Computed values

r²SCAN+rVV10 gives a single Bi adatom on clean GaAs(110) a nearest-neighbor Ga distance at the saddle point of the minimum-barrier hop of 2.81 Å, a Δz from the clean surface's topmost atom, at the saddle point of the hop with the lowest activation energy of 1.37 Å, a Bader charge in the transition state (TS) of the easiest hop of 0.24 e and an adatom spin moment magnitude (Hirshfeld) at the lowest-barrier hopping saddle point of 0.48 Bohr magnetons.